isolated Mo adatom on Cu(111) under 3% biaxial tensile strain by transition-state theory on r2SCAN+rVV10 (remark: not checked against measurements; only a scale, as the barrier is under 3 kT) -> rate per path of hopping in the easiest direction (25 °C) 4.9e+11 s⁻¹, rate per path of hopping in the easiest direction (100 °C) 5.9e+11 s⁻¹, rate per path of hopping in the easiest direction (250 °C) 7.4e+11 s⁻¹, rate per path of hopping in the easiest direction (400 °C) 8.4e+11 s⁻¹
single Mo adatom on Ru(0001) with Ni in a quarter of its top layer by transition-state theory on PBEsol with r2SCAN+rVV10's prefactor (remark: not checked against measurements; the added element's arrangement is assumed) -> rate per path of hopping in the easiest direction (25 °C) 0.19 s⁻¹, rate per path of hopping in the easiest direction (100 °C) 86 s⁻¹, rate per path of hopping in the easiest direction (250 °C) 90000 s⁻¹, rate per path of hopping in the easiest direction (400 °C) 4.3e+06 s⁻¹
a single Cu adatom on Mo(110) with Si in a quarter of its top layer by transition-state theory on PBEsol with r2SCAN+rVV10's prefactor (remark: not checked against measurements; the added element's arrangement is assumed) -> rate per path of hopping in the easiest direction (25 °C) 580000 s⁻¹, rate per path of hopping in the easiest direction (100 °C) 1.3e+07 s⁻¹, rate per path of hopping in the easiest direction (250 °C) 4.3e+08 s⁻¹, rate per path of hopping in the easiest direction (400 °C) 3.1e+09 s⁻¹
single Ru adatom on W(110) with Co in a quarter of its top layer by transition-state theory on r2SCAN+rVV10 with PBEsol's prefactor (remark: not checked against measurements; the program warned about an electronic state; the added element's arrangement is assumed) -> rate per path of hopping in the easiest direction (25 °C) 0.00029 s⁻¹, rate per path of hopping in the easiest direction (100 °C) 0.46 s⁻¹, rate per path of hopping in the easiest direction (250 °C) 2000 s⁻¹, rate per path of hopping in the easiest direction (400 °C) 210000 s⁻¹